First-principles data

Calculations on alpha-stannous selenide (Pnma, #62) with r²SCAN+rVV10 yield a theoretical band gap of 0.94 eV. In experiments on it, the band gap is 0.9 eV (Pnma, indirect).
With SevenNet-0+D3(BJ) (machine-learned potential), we obtain for KCdSb (P4/nmm, #129) (+1.5% axial strain in the [110] direction) (remark: without LO-TO splitting) a top optical phonon of 130 cm⁻¹.
With PET-OMat-S (machine-learned potential), we obtain for TiCoNiSi₆ (P3m1, #156) (-1% axial strain in the [112̄0] direction) a volume of 14.2 Å³ per atom.
Calculations on hexagonal close-packed titanium ([0001]–[11̄00] shear strain: +1.8%) with r2SCAN yield a lowest optical phonon at the zone centre (negative if imaginary) of 147.5 cm⁻¹.